{"compound": "Hf3STe4Se", "space_group": "P1", "method": "r²SCAN+D3(BJ)+SOC", "remark": "doubtful: it includes the strain energy of another functional's geometry", "formation energy [eV per atom]": -1.21}
{"compound": "ScNb2Mg", "space_group": "P4/mmm, tetragonal", "method": "BEEF-vdW", "formation energy [eV per atom]": 0.20}
{"compound": "Ca2Ga2O5", "space_group": "Fmmm", "method": "DFT (PBEsol)", "formation energy [eV per atom]": -2.45}
{"compound": "chalcopyrite AgGaSe2", "method": "HSE06 hybrid DFT", "formation energy [eV per atom]": -0.58, "experiment": "formation enthalpy = -239.4 kJ/mol, or -0.6203 eV/atom (298 K, EMF)"}
{"compound": "SrCaIr2Fe2Sn4", "space_group": "C222, orthorhombic", "method": "MS-B86bl", "remark": "not the ground state; doubtful: it includes the strain energy of another functional's geometry", "formation energy [eV per atom]": -0.21}
{"compound": "ZrCuGe", "space_group": "P63/mmc, hexagonal", "method": "DFT (PBEsol)", "formation energy [eV per atom]": -0.62}
{"compound": "TaMoCo2", "space_group": "Cmmm", "method": "DFT (PBEsol)", "formation energy [eV per atom]": -0.06}
{"compound": "NbInGa", "space_group": "Cmcm", "method": "HSE06 hybrid DFT", "formation energy [eV per atom]": -0.19}
{"compound": "AlHfZn4", "space_group": "P6/mmm", "method": "DFT (PBEsol)", "formation energy [eV per atom]": -0.18}
{"compound": "ScGaAl2N4", "space_group": "R3m, rhombohedral", "method": "SOGGA", "formation energy [eV per atom]": -1.22}
{"compound": "Hf2Zr4B3C", "space_group": "C2, monoclinic", "method": "r²SCAN+SOC", "formation energy [eV per atom]": -0.55}
{"compound": "Hf2BiN", "space_group": "P63/mmc, hexagonal", "method": "DFT (PBEsol)", "formation energy [eV per atom]": -0.93}